{"compound": "ZrGeO4", "space_group": "Cmmm", "method": "PBEsol0", "calculated E_gap [eV]": 3.49}
{"compound": "C5H16N2O10P2", "space_group": "P-1", "system": "at 0.5 GPa", "method": "HSE06+D3(BJ)", "calculated E_gap [eV]": 5.71}
{"compound": "ScAuPd", "space_group": "P4/mmm", "method": "WC", "calculated E_gap [eV]": 0.00}
{"compound": "BiTe2I4", "space_group": "P-1", "method": "r2SCAN+D3(BJ)", "calculated E_gap [eV]": 0.74}